First-principles data

r2SCAN+U gives In1 Ni2 O7 Y1 (P4122, tetragonal) a modulus of rigidity of 115 GPa and an E-modulus of 292 GPa.
r2SCAN+rVV10 gives NH4H2PO4 (P212121) a modulus of rigidity of 5 GPa and an E-modulus of 15 GPa. Measurements on NH4H2PO4 (I-42d) find a shear modulus of 11 GPa and a Young's modulus of 29 GPa.
r²SCAN gives Tl3InSb2Te2Se4 (C2/m) a modulus of rigidity of 18 GPa and an E-modulus of 46 GPa.
r²SCAN predicts that Fe1 Li1 Mn1 N4 Si1 (I-4, tetragonal) has a modulus of rigidity of 60 GPa and an E-modulus of 160 GPa.